Computed values

When Si-Si bond oxidation by H2O2 in water (silicon cluster model Si(SiH3)2F-SiH3) (3 extra explicit H2O, [etchant] = 1 M, multistep oxidation pathway) is calculated with ωB97M-V/C-PCM//B3LYP-D4 (remark: this method missed its lab check), the Δ‡G at 25 °C (greatest increase from the reactants or any preceding local minimum) is 84.1 kJ/mol and the log₁₀(k_TST/s⁻¹) per bond (25 °C, [etchant] = 1 M) is -1.9.
When the reaction Cu(vtms)* → Cu* + vtms* on Al-terminated θ-CuAl2(001) (vtms: vinyltrimethylsilane, SiC5H12) is calculated with harmonic transition-state theory on r2SCAN+rVV10//rev-vdW-DF2 (remark: the same calculation in rev-vdW-DF2 missed its lab check on barriers; the saddle has no imaginary mode on a rigid slab; the surface itself rearranges), the decadic logarithm of the forward rate coefficient in s⁻¹ at 200 °C is 7.8, the decadic logarithm of the forward rate coefficient in s⁻¹ at 300 °C is 8.5 and the decadic logarithm of the forward rate coefficient in s⁻¹ at 400 °C is 8.9.
We ran ωB97M-V/SMD//B3LYP-D4 on the first intermediate in the aqueous cleavage of the Si-N bond of Si(OH)3-N(SiH3)2 (a cluster model of silicon nitride) by HF2⁻ with NH4⁺ (3 further explicit waters, etchant at 1 mol/L, its parts already together, associative path; at this point: adduct) and found that its Wiberg bond index (WBI) for the Si-N bond to the departing group is 0.70, its net atomic charge of the silicon centre from intrinsic atomic orbitals is 1.86 e, its IAO-derived partial atomic charge on the N being displaced is -1.33 e and its Si-F Wiberg bond order (new bond) is 0.46.
When a surface Zn atom (bonded to 3 O, and to F of the adsorbate; 1.2 Å below the adsorbate-free surface's top heavy atom) beside reacted MoF6 (turned into F6MoO (with O from the slab, on In and Zn)) on am-InGaZnO4 with a surface OH concentration of 6.9 per nm² (at a coverage of 0.86/nm²) is calculated with r2SCAN ΔSCF on r2SCAN+rVV10 geometries (remark: its lab check passed, but had no case like this; one small patch, and a learned potential made the glass; the surface is metastable, as it has a lower form; other products may be lower), the ΔE_B(Zn 2p3/2) relative to the substrate line is 1.13 eV, the initial-state part of BE(Zn 2p3/2) − BE(substrate Zn 2p3/2) is 0.77 eV and the final-state relaxation term in BE(Zn 2p3/2) − BE(substrate Zn 2p3/2) is 0.36 eV.
We ran rev-vdW-DF2 on the reaction CH3CH2CO* + O* → CH3CHCO* + OH* on the Co(0001) surface and found that its transition-state C–H bond length for the bond being broken is 1.46 Å, its d(H–O) at the transition state for the incipient bond is 1.23 Å, its magnitude of the TS imaginary frequency with the slab atoms held fixed is 1432 1/cm, its Q_ads^TS (Bader, net) is -1.40 e and its E_ZPE(TS) − E_ZPE(IS) is -0.17 eV.
When Zr-doped SrTiO3 perovskite (1 Zr replacing Ti per 4 f.u.) ((111) layer, 0% equibiaxial strain, P1 space group, pc axes a ≤ b ≤ c) is calculated with PBEsol on r2SCAN+rVV10 geometries (remark: not checked against measurements; for one orientation of the dopants), the average Born effective charge of Ti along the a axis is 6.65 e, the ⟨Z*_bb⟩ of Ti is 6.66 e, the mean Born effective charge Z*_cc of Ti is 6.27 e, the average Born effective charge of O along the a axis is -3.04 e, the ⟨Z*_bb⟩ of O is -3.04 e and the mean Born effective charge Z*_cc of O is -2.98 e.
When an O atom (bonded to 2 In and 2 Ga; 3.99 Å from the defect) at interstitial H (charge -1; as H on metal; nearest metals In at 2.0 Å, In at 2.0 Å, In at 2.8 Å, In at 2.9 Å and In at 3.0 Å) in amorphous phase of In-Ga-Zn-O with 3:1:1 cation stoichiometry is calculated with HSE06 on r2SCAN geometries (remark: such values missed their lab check; a learned potential made the glass; usually not the lowest form at this charge; includes a lasting rearrangement of the glass), the ¹⁷O NMR quadrupolar coupling parameter C_Q is 2.65 MHz.
We ran rev-vdW-DF2 on r2SCAN+rVV10 geometries on one scandium atom on an unsupported 1H-phase MoSe2 monolayer with one selenium vacancy on the upper side (remark: not checked against measurements) and found that its energy barrier for penetration through the sheet from above, measured from the landing site is 3.76 eV and its activation energy for passing through the sheet from below, starting from the landing site is 1.05 eV.